Computed values

crystal & space group & system & theory & remark & isotropic hyperfine coupling constant of ¹⁷⁷Hf [MHz] & axial hyperfine constant b of hafnium-177 with A∥ = a + 2b [MHz] \\
\hline
monoclinic hafnium dioxide & - & Ti-vacancy pair (Ti$_{\mathrm{Hf}}$–Va$_{\mathrm{O}}$), charge +1, spin 1/2, on the O site with 3 Hf at a mean 2.08 Å, about C1 symmetry, nucleus: Hf with 6 O at 2.00 to 2.21 Å, 3.56 Å from the atom with the most spin & r2SCAN on HSE06 geometries & hardly checked against measurements for such a metal; the isotropic part lacks core polarization & -5.89 & 1.26 \\
HfZrO4 & Pc & vacancy of O, polar orthorhombic phase, Hf and Zr in alternate (001) planes, charge +1, spin 1/2, on the O site with 1 Hf and 2 Zr at a mean 2.11 Å, about C1 symmetry, nucleus: Hf with 7 O at 2.04 to 2.27 Å, 6.48 Å from the atom with the most spin & HSE06 hybrid DFT & the isotropic part lacks core polarization & 15.0 & 0.47 \\
hafnium orthosilicate & I4$_{1}$/amd & B-for-Si substitution (B$_{\mathrm{Si}}$), charge 0, spin 1/2, about Cs symmetry, nucleus: Hf with 8 O at 2.08 to 2.37 Å, 2.37 Å from the atom with the most spin & r2SCAN on HSE06 geometries & the isotropic part lacks core polarization & -9.80 & -0.49 \\